Computed values

Task: estimate the CAM-B3LYP result for B3 BeTe (ε = -2.25% along [110], all other strain components zero).
Answer: calculated band gap 5.30 eV
Measurements on unstrained BeTe (zinc blende, F-43m) find a band gap of 2.8 eV (300 K, indirect, optical reflection).